Simulation summary

ZrTaMo2 (Fm-3m), on the lattice of ZrTaNb2 by LDA -> DOS near EF (about ±0.2 eV) 1.224 states/eV per atom, mean carrier speed at the Fermi energy 4.966 10⁵ m/s
hafnium titanium telluride (Hf2TiTe6) (P-3m1) by rVV10 -> DOS near EF (about ±0.2 eV) 0.399 states/eV per atom
intermetallic NbHfAl (Imma) by HSEsol -> DOS near EF (about ±0.2 eV) 0.628 states/eV per atom
barium lithium gold arsenide (Ba2LiAuAs2) (P-6m2) by HSE06 -> DOS near EF (about ±0.2 eV) 0.018 states/eV per atom, GH 31.78 GPa, Hill Young's modulus EH 77.65 GPa, C11 102.3 GPa, C12 29.72 GPa, C13 22.94 GPa